Calculated properties

(1 0 0)-oriented KAgF3 surface (Pnma), 12.3 Å film by DFT (LDA) -> vacuum work function 6.63 eV
(10-11)-oriented Fe2Sb3 surface (R-3c), 10.4 Å film by HISS (remark: doubtful) -> vacuum work function 4.60 eV
(1 0 0)-oriented CaFeNiAs2 surface (I-4m2), 4.0 Å film by PBEsol+SOC (remark: not the ground state) -> vacuum work function 4.59 eV
(1 0 0)-oriented SrAg4 surface (I4/mmm), 6.4 Å film by DFT (LDA) -> vacuum work function 3.85 eV
Au2Al, (001)-cut slab, about 11 Å thick, with Cu for the outermost Au by WC -> vacuum work function 4.41 eV
Pt2Al, (100)-cut slab, about 11 Å thick, with Ir for the outermost Pt by DFT (r2SCAN) -> vacuum work function 4.67 eV
TaNb2Ge6 (C222), (001) surface, 6.7 Å film by DFT (r2SCAN) -> vacuum work function 4.31 eV
Rh5Zn, (101)-cut slab, about 10 Å thick ({331} on the underlying cubic axes) by hybrid DFT (HSE06) -> vacuum work function 4.62 eV
BaIn4Ge2 (P42/mnm), (001) surface, 4.5 Å film by DFT-PBEsol (remark: doubtful) -> vacuum work function 3.55 eV
(10-11)-oriented Ni2H surface (P-3m1), 9.6 Å film by hybrid DFT (HSE06) (remark: doubtful) -> vacuum work function 4.42 eV
(1 1 1)-oriented Sc6In2N surface (Fm-3m), 5.1 Å film by DFT-PBEsol -> vacuum work function 3.96 eV
RuS, neutral Ru vacancy in a sheet, 36-atom cell by DFT (r2SCAN) (remark: doubtful) -> vacuum work function 4.77 eV